{"compound": "Cu5Ge", "space_group": "Cmmm", "system": "(100) surface plane, 3.6 Å thick", "method": "HISS", "remark": "doubtful: it includes the strain energy of another functional's geometry", "surface energy [J/m²]": 1.30}
{"compound": "RhAsS", "space_group": "Pca21", "system": "(010) surface, 17.3 Å film", "method": "HISS", "remark": "doubtful: it includes the strain energy of another functional's geometry", "surface energy [J/m²]": 1.69}